| Formula | Case | Functional | Remark | Lowest harmonic normal-mode frequency within the band [cm^-1] | ω_harm (highest mode of the band) [cm^-1] |
|---|---|---|---|---|---|
| (101) surface of α-cristobalite SiO2 with 4.9 Q³ silanols/nm² | band of the scissor of CH2 bonded to C and N (mixed with the antisymmetric deformation of CH3 bonded to C; 5 modes per cell) at the reacting site after the step O-H* + Hf(NEt2)4 → O-Hf(NEt2)3* + HNEt2, 1.6 nm² cell | r²SCAN+rVV10 | such values missed their lab check in r2SCAN+rVV10; the product may have lower forms | 1458 | 1500 |